DFT results

At the MACE-MPA-0 (machine-learned potential) level, In₃LaPt [I4mm, no. 107] shows a lowest optical phonon at the zone centre (negative if imaginary) of 37.43 cm⁻¹. According to PBEsol, yttrium tantalate [P4/nbm, no. 125] has a lowest optical phonon at the zone centre (negative if imaginary) of 39.86 cm⁻¹, a mean electronic relative permittivity of 4.771, a long-wavelength refractive index (mean over directions) of 2.184 and a birefringence (extraordinary less ordinary index) of 0.041. According to PBEsol, Zr2InAl [P4/mmm] has a lowest optical phonon at the zone centre (negative if imaginary) of 102.6 cm⁻¹. According to SevenNet-l3i5 (machine-learned potential), GaKS₃SeSn [P1, no. 1] (constrained to the KGaGeSeS₃ lattice) has a lowest optical phonon at the zone centre (negative if imaginary) of 52.36 cm⁻¹. At the SevenNet-0 (machine-learned potential) level, CCuIrLa₂ [P4/mmm, no. 123] shows a lowest optical phonon at the zone centre (negative if imaginary) of -31.94 cm⁻¹. According to r2SCAN, MnRuW₂ [Fm-3m, no. 225] has a lowest optical phonon at the zone centre (negative if imaginary) of 110.1 cm⁻¹. According to HISS, C₃SeZn₃ [P-6m2, no. 187] has a lowest optical phonon at the zone centre (negative if imaginary) of -511.0 cm⁻¹. According to HSE06, stannite silver zinc tin sulfide (under biaxial strain of +1% in the (110) plane) has a lowest optical phonon at the zone centre (negative if imaginary) of 49.56 cm⁻¹. At the r2SCAN+D3(BJ) level, GeSe₆Sn₂ [C2/m, no. 12] shows a lowest optical phonon at the zone centre (negative if imaginary) of 41.55 cm⁻¹. At the HSE06 level, KMg₄Sb₃ [R-3m, no. 166] shows a lowest optical phonon at the zone centre (negative if imaginary) of 49.02 cm⁻¹. At the rigid-ion Morse (force field) level, alpha-quartz silica [P3₂21, no. 154] shows a lowest optical phonon at the zone centre (negative if imaginary) of 166.1 cm⁻¹. According to r2SCAN, Ga3Al2PAs4 [R3m] (-1.6% uniaxial strain along [11-20]) has a lowest optical phonon at the zone centre (negative if imaginary) of 48.44 cm⁻¹. At the SG4 level, In2Ga2AsSb3 [Pmm2] (+1% biaxial strain in the (100) plane) shows a lowest optical phonon at the zone centre (negative if imaginary) of 35.48 cm⁻¹. At the PET-OMAD-S (machine-learned potential) level, SbTe₅ [P2/m, no. 10] (under biaxial strain of +3% in the (001) plane) shows a lowest optical phonon at the zone centre (negative if imaginary) of 11.56 cm⁻¹. According to PBEsol, sodium tetrachloroindate [I-4, no. 82] has a lowest optical phonon at the zone centre (negative if imaginary) of 14.70 cm⁻¹. At the PET-MAD-S 1.6+D3(BJ) (machine-learned potential) level, Bi₃InSe₃Te₃ [R3m, no. 160] shows a lowest optical phonon at the zone centre (negative if imaginary) of 17.40 cm⁻¹.